Computed values

## Zr-Ag compound Zr₂Ag (Cmcm, no. 63)
r2SCAN meta-GGA results
colour CIELAB (L*): 81
colour CIELAB (a*): 3
colour CIELAB (b*): 3
colour CIELAB (C*): 4

## Pd-Cu-Al compound Pd₃CuAl (Cmcm, no. 63)
r2SCAN meta-GGA results
colour CIELAB (L*): 81
colour CIELAB (a*): 0.00
colour CIELAB (b*): 5
colour CIELAB (C*): 5

## ZrNi2Ge3 (I4/mmm)
r2SCAN meta-GGA results
colour CIELAB (L*): 78
colour CIELAB (a*): 3
colour CIELAB (b*): -1
colour CIELAB (C*): 3

## V-Ni compound V₄Ni₅ (I4/mmm, no. 139)
r2SCAN meta-GGA results
colour CIELAB (L*): 84
colour CIELAB (a*): -1
colour CIELAB (b*): 1
colour CIELAB (C*): 2

## TmPtP (thulium platinum phosphide) (P6̄m2, no. 187)
r2SCAN meta-GGA results
colour CIELAB (L*): 71
colour CIELAB (a*): 2
colour CIELAB (b*): 7
colour CIELAB (C*): 7

## LaZn11 (I41/amd)
r2SCAN meta-GGA results
colour CIELAB (L*): 87
colour CIELAB (a*): -1
colour CIELAB (b*): 2
colour CIELAB (C*): 2

## ScPtSi (scandium platinum silicide) (Pnma, no. 62)
r2SCAN meta-GGA results
colour CIELAB (L*): 72
colour CIELAB (a*): 3
colour CIELAB (b*): 1
colour CIELAB (C*): 3

## Ni₄La₂Sb₃P (P4̄m2, no. 115)
r2SCAN meta-GGA results
colour CIELAB (L*): 75
colour CIELAB (a*): -2
colour CIELAB (b*): 6
colour CIELAB (C*): 6

## Zr4AgIn (Cmmm)
r2SCAN meta-GGA results
colour CIELAB (L*): 79
colour CIELAB (a*): 1
colour CIELAB (b*): -2
colour CIELAB (C*): 3

## Zr-Co-Au compound Zr₂Co₂Au (P4/mbm, no. 127)
r2SCAN meta-GGA results
colour CIELAB (L*): 79
colour CIELAB (a*): -1
colour CIELAB (b*): 1
colour CIELAB (C*): 2

## Sc₃Ge₂S (Immm, no. 71)
r2SCAN meta-GGA results
colour CIELAB (L*): 70
colour CIELAB (a*): 1
colour CIELAB (b*): -1
colour CIELAB (C*): 1

## Sc4Sn3 (I-43d)
r2SCAN meta-GGA results
colour CIELAB (L*): 75
colour CIELAB (a*): 1
colour CIELAB (b*): 4
colour CIELAB (C*): 4